First-principles data

According to HSE06 on r2SCAN geometries, a Zn atom (bonded to 4 O at 1.90 to 2.16 Å) (the lower in coupling of 2 such) in low-density a-InGaZnO4 (ρ = 4.75 g/cm³) (pristine, quenched model 1) (remark: such values missed their lab check; a learned potential made the glass) has a ⁶⁷Zn quadrupolar coupling constant C_Q of 26.8 MHz.
According to transition-state theory on rev-vdW-DF2//r2SCAN+rVV10, the reaction O-[C4H12NSi]* + MoO2Br2 → O-MoOBr2(O[C4H12NSi])* at a full inhibitor layer of bis(dimethylamino)dimethylsilane (bound by SiMe2(NMe2)2 + H* → SiC4H12N* + C2H7N; 2.1 per nm²) on amorphous SiO2 with 4.1 OH per nm² (1.45 nm² cell, gas at 10 Pa) (remark: not checked against measurements; one patch of a glass that a learned potential made; the slab has a lower form; with estimated vibrations) has a log10 k_fwd (k_fwd in s⁻¹, adsorbed reactant) at 400 °C of -1.0.